Simulation summary

beta-Si3N4 (P63/m), P on N's site, 6h N site, charge -2, P relaxed off the site / hybrid DFT (HSE06) (remark: its small supercell probably lowers the symmetry) / P–Si distance for the 2 nearest Si atoms among the neighbors of P and of its initial site: 2.12 angstrom / P–Si stretching force constant for the 2 nearest Si atoms among the neighbors of P and of its initial site: 15.5 eV/Å² / P–Si distance for the 3rd nearest Si atom among the neighbors of P and of its initial site: 2.15 angstrom / P–Si stretching force constant for the 3rd nearest Si among the neighbors of P and of its initial site: 12.2 eV/Å²